DFT results

[GGA-PBEsol] α-cristobalite SiO₂(101) slab bearing 4.9 single silanols (≡Si-OH) per square nanometer of surface, band of the O-H stretch of OH bonded to Si (one mode per cell) at the reacting site after the step O-HfCl3* + iPrOH → O-HfCl2(OiPr)* + HCl (earlier: HfCl4 binds at O-H and loses Cl as HCl), simulation cell of 1.6 nm² (remark: not checked against measurements; another conformer than in r2SCAN+rVV10; the product may have lower forms): IR intensity per cell from the dynamic dipole normal to the surface = 1.0 km/mol
[r²SCAN on r²SCAN+rVV10 geometries] clean (100) facet of the cubic polymorph of TaN (distorted structure), Si atom (bonded to 2 H and 2 N, and to N of the surface) of intact adsorbed SiH2(NHtBu)2, adsorption density 0.65 nm⁻² (remark: the thin slab distorts; the surface is metastable, as it has a lower form): ground-state partial charge on Si from Bader analysis = 2.92 e, final-state partial charge on Si from Bader analysis, including the charge of the core hole = 2.31 e, Bader electrons gained by the adsorbate upon core-hole creation (overestimates the charge transfer) = 0.81
[ωB97M-V//r²SCAN+rVV10] bulk TiO2 (I41/amd), etch reaction TiO2(s) + 4 CH3COOH(g) → Ti(CH3COO)4(g) + 2 H2O(g) (remark: only r2SCAN+rVV10 has a lab check's verdict; the last uptake includes an O atom's return to its site): overall reaction energy, normalized per atom removed = 0.56 eV
[r²SCAN with HSE06 band edges] tetragonal hafnia, Ni_Hf defect, chemical potentials referenced to the elemental phases (remark: not checked against measurements): midgap formation energy = 7.76 eV, lowest-formation-energy charge state at midgap = -2 e
[r²SCAN] amorphous Ga2O3, Ga atom (bonded to 4 O; to 5 O without the defect; 2.05 Å from the defect) at an O vacancy (charge +2; the missing O was bonded to 3 Ga; nearest metals Ga at 1.6 Å, Ga at 2.1 Å, Ga at 2.2 Å, Ga at 3.1 Å and Ga at 3.3 Å) (remark: not checked against measurements; a learned potential made the glass; includes a lasting rearrangement of the glass; without the cell's charged background, about 0.2 eV higher per unit of positive charge; with the core hole its sign may differ): initial-state Ga 1s core-level shift (CLS) from the mean Ga binding energy in the defect-free film = 0.05 eV, initial-state gallium 1s core-electron binding energy minus that of the same atom without the defect = 0.21 eV
[HSE06 on r²SCAN geometries] amorphous In-Ga-Zn oxide (In:Ga:Zn = 2:3:1), O atom (bonded to 2 In and 1 Ga; 3.71 Å from the defect) at interstitial H (charge +1; as a hydroxyl; nearest metals Ga at 2.4 Å, In at 2.5 Å, Ga at 2.5 Å, Ga at 2.8 Å and Ga at 3.0 Å) (remark: such values missed their lab check; a learned potential made the glass; includes a lasting rearrangement of the glass): ¹⁷O C_Q = 6.30 MHz
[r²SCAN] non-crystalline Ga-Zn oxide of metal composition Ga:Zn = 1:1, O atom (bonded to 2 Ga and 2 Zn; 3.11 Å from the defect) at interstitial H (charge -1; as H on metal; nearest metals Zn at 1.7 Å, Zn at 1.7 Å, Ga at 3.1 Å, Ga at 3.2 Å and Ga at 3.4 Å) (remark: such values missed their lab check; a learned potential made the glass; usually not the lowest form at this charge): ¹⁷O C_Q = 3.49 MHz, asymmetry parameter of the nuclear quadrupole interaction = 0.78
[HISS + transition-state theory with a kT/h prefactor] an O vacancy near the interface of SiO2 on the polar faces of 4H-SiC (model 3), 0.7 Å into the amorphous SiO2 from interface 1, the Si face, (0001), of 4H-SiC against SiO2, total charge 0, reaction: among the atoms of Si-Si + H2, a step that breaks H-H and forms Si-H and Si-H (remark: one path at one site in one model; a more direct path may be much lower; not checked against measurements): log10 of the zero-point-energy-corrected forward reaction frequency in Hz (s⁻¹) at 125 °C = -3.8, log10 of the zero-point-energy-corrected forward reaction frequency in Hz (s⁻¹) at 400 °C = 3.3, base-10 logarithm of the reverse rate constant (s⁻¹) including zero-point energy at 125 °C = -31.6, base-10 logarithm of the reverse rate constant (s⁻¹) including zero-point energy at 400 °C = -13.2
[r²SCAN+rVV10//rev-vdW-DF2] atomic N adsorbed on Ru(0001) precovered with 5.9 CH3 per nm², 1.02 nm² cell (remark: the same calculation in rev-vdW-DF2 missed its lab check on clean surfaces): formation energy relative to NH₃(g) and H₂(g) = -0.08 eV, ΔE_ads relative to the clean surface (positive = weaker adsorption) = 0.30 eV
[r²SCAN-D4/SMD//B3LYP-D4] the aqueous cleavage of the Si-O bond of Si(OH)2-O in the ring Si(OH)2O(SiH2O) (a cluster model of strained SiO2) by HF2⁻ with NH4⁺, 3 further explicit waters, etchant at 1 mol/L, its parts already together, associative path (remark: this method missed its lab check; the change with temperature is unreliable): log10 of the pseudo-first-order Eyring rate constant per bond in s⁻¹ at 80 °C and 1 mol/L preassociated etchant = 8.8
[r²SCAN] amorphous indium gallium zinc oxide with an atomic ratio of In:Ga:Zn = 3:1:2, O atom (bonded to 3 In and 1 Zn; 3.66 Å from the defect) at interstitial H (charge +1; as a hydroxyl; nearest metals In at 2.5 Å, Ga at 2.5 Å, In at 2.6 Å, In at 2.7 Å and Zn at 2.8 Å) (remark: such values missed their lab check; a learned potential made the glass; the sign means little, as η is near 1): ¹⁷O C_Q = -2.02 MHz, asymmetry parameter of the nuclear quadrupole interaction = 0.94
[HSE] HfZrO4 (Pc), C on O's site next to Si on Hf's site, polar orthorhombic phase, Hf and Zr in alternate (001) planes, charge +1, spin 1/2, on the O site with 2 Hf and 1 Zr at a mean 2.11 Å, about C1 symmetry, nucleus: O with 2 Zr at 2.02 to 2.16 Å and 1 Hf at 2.08 Å, 2.78 Å from the atom with the most spin: ¹⁷O isotropic hyperfine coupling constant = -8.91 MHz, anisotropic ¹⁷O hyperfine coupling constant b (A∥ = a + 2b) = -3.62 MHz, oxygen-17 quadrupole coupling constant (QCC) = 1.55 MHz, nuclear quadrupole coupling asymmetry η = 0.42, integrated spin magnetization in the atom's Voronoi volume = 0.023 electrons, PAW-sphere s spin population of the atom = 0.001 electrons
[r²SCAN with semicore states] non-crystalline In-Zn oxide of metal composition In:Zn = 1:2, O atom (bonded to 2 In and 2 Zn at 1.90 to 2.22 Å), melt-quench model no. 5, without defects (remark: such values missed their lab check; a learned potential made the glass): ¹⁷O C_Q = -3.08 MHz
[HSE] wurtzite gallium(III) nitride (P6₃mc), Ru_Ga defect, charge +2, spin 1/2, about Cs symmetry, nucleus: Ga with 4 N at 1.93 to 2.03 Å, 3.26 Å from the atom with the most spin (remark: the isotropic part lacks core polarization): gallium-69 hyperfine parameter along the principal axis of weakest coupling = 2.96 MHz, middle principal value of A(⁶⁹Ga) by magnitude = 3.64 MHz, largest-magnitude principal value of the ⁶⁹Ga hyperfine tensor = 22.2 MHz
[GGA-PBEsol] bare (0001) surface of β-Si₃N₄, band of the N-C stretch of CH3 bonded to N (mixed with the N-C stretch of CH2 bonded to C and N; the higher in wavenumber of 2 such; one mode per cell) at the reacting site after the step Hf(NEtMe)4 → Hf(NEtMe)3* + NEtMe*, simulation cell of 1.5 nm² (remark: the product may have lower forms): mean length of the bonds involved in the stretch = 1.451 Å
[r²SCAN] quicklime (Fm3̄m), tensile loading in the [111] direction, uniaxial stress state (remark: past the first instability in r2SCAN): strain perpendicular to both the pulling direction and [11̄0] at 50% axial extension = 3.6 %
[GGA-PBEsol] titanium disilicide (Fddd), Sb randomly substituted for Si, 11.9 defects per 100 lattice sites, i.e. 18% of the Si sublattice: minimum Sb–Sb nearest-neighbor distance = 2.75 Å, closest Sb···Ti contact = 2.58 Å, closest Sb···Si contact = 2.58 Å, minimum Ti–Ti nearest-neighbor distance = 3.10 Å, closest Ti···Si contact = 2.49 Å, minimum Si–Si nearest-neighbor distance = 2.39 Å
[rev-vdW-DF2] Al(MeCp)I2 adsorbed on Al-terminated D023-ZrAl3(110) (remark: some starts fell apart, so it may be short-lived): closest Al(ads)–Zr(surf) contact = 2.81 Å, shortest adsorbate-surface Al-Al bond length = 2.95 Å, closest I(ads)–Al(surf) contact = 2.79 Å, max. C-C bond length (adsorbate) = 1.49 Å, Al-C bond length of the adsorbed species = 2.16 Å, r_max(Al–I), adsorbate-internal bonds = 2.86 Å
[HSE] O vacancy with 2 H atoms added near the interface between Al₂O₃ and Ge(001), interface 1 (upper Ge(001) against Al₂O₃) + 0.4 Å into a-Al₂O₃ (remark: one site in one model): total spin magnetisation in charge state -2 = 0.00 Bohr magnetons
[HSE] complex of added chlorine and a trivalent carbon center (back-bonded to three Si) near the interface in Al₂O₃-covered 4H-SiC(0001), 1.0 Å deep in 4H-SiC, interface 2, C-face (0001̄) 4H-SiC/Al₂O₃ (remark: one site in one model; this method missed its lab check): isotropic C1̄3 hyperfine coupling of the atom with the most spin at charge state -1 = 89.5 MHz
[RPBE] diffusion of the pair of substitutional Cu and a vacancy on Rh sites along the Σ5 (310)[001] symmetric tilt grain boundary in CsCl-type RhAl (remark: not checked against measurements): ΔE_seg (reference: same defect in bulk RhAl, negative = segregation favored) = -1.25 eV
[rev-vdW-DF2] SiH₂I adsorbate on a tetragonal WSi₂(112) slab with Si termination and a pre-existing Si adlayer of 14.5 atoms/nm², A = 1.24 nm² (remark: an adsorbed state may be short-lived; the search may have missed a lower arrangement of the layer): sum of net atomic Bader charges over the adsorbate = -0.07 e, ΔΦ_ads = -0.04 eV, upper end of the adsorbate's harmonic vibrational spectrum = 2138 1/cm
[HSE06 on r²SCAN+rVV10 geometries] polar orthorhombic (Pca21) Hf0.5Zr0.5O2, (011) film at -1% biaxial strain, one quasi-random Hf16Zr16O64 cell, uniform polarization reversal through the tetragonal structure (remark: not checked against measurements): barrier height for polarization switching = 57.0 meV per formula unit
[HSE] zincblende gallium(III) arsenide, O_As defect, overall spin moment 1 μB when the defect charge is 0, 0 μB when it is -1 (remark: one charge is never the lowest (negative U); from an extrapolated curve; such values missed their lab check): E_rel (q = 0, from the q = -1 geometry) = 0.90 eV
[HSE06 ΔSCF on r²SCAN+rVV10 geometries] clean amorphous Al₂O₃ surface, Cl atom (bonded to Ti; Cl-Ti 2.24 Å) of intact adsorbed TiCl4, adsorption density 0.90 nm⁻² (remark: not checked against measurements; one small patch, and a learned potential made the glass; at best metastable, as a reacted form is lower): Cl 2p3/2 core-electron binding energy shift (ΔCEBE) relative to Cl bound to Ti in an isolated TiCl₄ molecule = -1.28 eV
[DD-PBE0 on HSE06 geometries] C (Fd-3m), Pd on C's site, charge -1, spin 3/2, about Td symmetry, nucleus: C with 4 C at 1.54 Å, 4.62 Å from the atom with the most spin, mean of 4 alike: isotropic HFCC for ¹³C = 1.76 MHz, b(¹³C) (where A∥ = a + 2b) = 0.12 MHz, integrated spin magnetization in the atom's Voronoi volume = 0.002 electrons
[HSE06 on r²SCAN geometries] amorphous indium gallium zinc oxide with an atomic ratio of In:Ga:Zn = 10:1:1, O atom (bonded to 3 In and 1 Zn; 3.85 Å from the defect) at an O vacancy (charge 0; the missing O was bonded to 3 In and 1 Zn; nearest metals In at 2.1 Å, In at 2.1 Å, Zn at 2.6 Å, In at 2.9 Å and Zn at 3.7 Å) (remark: such values missed their lab check; a learned potential made the glass): ¹⁷O C_Q = 3.48 MHz
[detailed balance with unit sticking on r²SCAN+rVV10//rev-vdW-DF2] Al(N(CH3)2)2(dmap) adsorbed on Al-terminated Ni2Al3(10-11), dmap: 1-dimethylamino-2-propoxide (remark: the same calculation in rev-vdW-DF2 missed its lab check on binding energies): desorption rate constant at 200 °C, log10(k/s⁻¹) = -12.5, desorption rate constant at 300 °C, log10(k/s⁻¹) = -6.8, desorption rate constant at 400 °C, log10(k/s⁻¹) = -2.8
[r²SCAN+rVV10] MnCl₂ (101̄4), reaction Mn(SMe2)* + 2 Cl* → Mn vacancy + MnCl2(SMe2)(g) at a top Mn atom (originally bonded to 5 Cl), cell area 1.58 nm² (remark: not checked against measurements): desorption energy of the volatile etch product = 2.83 eV
[r²SCAN] amorphous indium gallium zinc oxide with an atomic ratio of In:Ga:Zn = 1:2:1, Ga atom (bonded to 4 O; 3.32 Å from the defect) at interstitial H (charge +1; as a hydroxyl; nearest metals Ga at 2.4 Å, Zn at 2.6 Å, Ga at 2.7 Å, Ga at 3.3 Å and In at 3.4 Å) (remark: not checked against measurements; a learned potential made the glass; without the cell's charged background, about 0.2 eV higher per unit of positive charge; with the core hole its sign may differ): initial-state Ga 1s core-level shift (CLS) from the mean Ga binding energy in the defect-free film = -0.18 eV, initial-state gallium 1s core-electron binding energy minus that of the same atom without the defect = 0.04 eV
[detailed balance with unit sticking on RPBE//rev-vdW-DF2] AlHCl₂* on Al/Cu-terminated θ-CuAl₂(101) (remark: the same calculation in rev-vdW-DF2 missed its lab check on binding energies): desorption rate constant at 200 °C, log10(k/s⁻¹) = 9.5, desorption rate constant at 300 °C, log10(k/s⁻¹) = 10.7, desorption rate constant at 400 °C, log10(k/s⁻¹) = 11.5
[HISS] sinoite (disilicon dinitride oxide), Co_Si defect, overall spin moment 5 μB when the defect charge is 0, 4 μB when it is -1 (remark: this method missed its lab check): acceptor ionization energy (1-/0) = 1.46 eV, transition level ε(1-/0) measured down from the CBM = 5.97 eV